Compound & Space group & Method & Result \\
\hline
orthorhombic Lu$_2$TiO$_5$ & Cmcm, no. 63 & HSE06 & magnetic moment per atom 0.00 μB per atom \\
(001)-oriented monoclinic In$_{15}$GaSb$_{16}$ surface & Cm, no. 8 & r²SCAN+rVV10 & surface energy per unit area 0.48 J/m² \\